## tetragonal BaCu2S2, uniaxial [100] strain of +1%
RPBE results
computed minimum vertical band gap: 0.687 eV
expt.: unstrained BaCu2S2 (α, Pnma): band gap 2.3 eV

## LiCaSb (No. 129), biaxial ε∥ = +3%, (001) plane
GGA-PBE results
computed minimum vertical band gap: 0.832 eV